1. (2×1) phase of H-capped Si(001), reaction SnCl2(g) + H* → SnHCl2* (insertion in a surface bond) at a surface Ge atom next to Ge, periodic cell with a 2.36 nm² cross section: transition-state theory on HSE06-D3(BJ)//r2SCAN+rVV10 with a CCSD(T) cluster correction (remark: not checked against measurements) log10 of the rate of crossing the barrier in s⁻¹ (from the gas at 1 Torr, per free site, 400 °C) -5.2, log10 of the rate of crossing the barrier in s⁻¹ (from the gas at 1 Torr, per free site, 600 °C) -3.6, log10 of the rate of crossing the barrier in s⁻¹ (from the gas at 1 Torr, per free site, 800 °C) -2.5, log10 of the rate of crossing the barrier in s⁻¹ (from the gas at 1 Torr, per free site, 1000 °C) -1.8, log10 of the rate constant of crossing the barrier in s⁻¹ (from the adsorbed state, 400 °C) 1.8, log10 of the rate constant of crossing the barrier in s⁻¹ (from the adsorbed state, 600 °C) 4.3
2. Si(111) surface with each topmost Si atom bonded to one H atom, etch step (*Si)SiBr3 + H2O(g) → *SiH + SiBr3(OH)(g) (H2O breaking the last Si-Si back bond), periodic slab with a lateral area of 1.15 nm²: transition-state theory on HSE06-D3(BJ)//r2SCAN+rVV10 (remark: r2SCAN+rVV10 missed its lab check on barriers) log10 of the rate of crossing the barrier in s⁻¹ (from the gas at 1 Torr, per free site, 25 °C) -26.6, log10 of the rate of crossing the barrier in s⁻¹ (from the gas at 1 Torr, per free site, 250 °C) -14.3, log10 of the rate of crossing the barrier in s⁻¹ (from the gas at 1 Torr, per free site, 600 °C) -7.5, log10 of the rate constant of crossing the barrier in s⁻¹ (from the adsorbed state, 25 °C) -20.9, log10 of the rate constant of crossing the barrier in s⁻¹ (from the adsorbed state, 250 °C) -7.5
3. TMS-functionalized amorphous SiO<sub>2</sub> with 2.1 O-TMS groups/nm² and 2.1 OH groups/nm², etch step (*O)3Si(OH) + HF(g) → (*O)2SiF(OH) + *OH (HF breaking the Si-O back bond), Si center with Si-O distances of 1.60, 1.61, 1.62 and 1.65 Å before reaction, 1.60 Å bond cleaved, 1.45 nm² simulation cell: transition-state theory on RPBE//r2SCAN+rVV10 (remark: r2SCAN+rVV10 missed its lab check on barriers; one patch of a glass that a learned potential made; one site of one small amorphous model) log10 of the rate of crossing the barrier in s⁻¹ (from the gas at 1 Torr, per free site, 25 °C) -21.8, log10 of the rate of crossing the barrier in s⁻¹ (from the gas at 1 Torr, per free site, 250 °C) -11.6, log10 of the rate of crossing the barrier in s⁻¹ (from the gas at 1 Torr, per free site, 600 °C) -6.1, log10 of the rate constant of crossing the barrier in s⁻¹ (from the adsorbed state, 25 °C) -13.7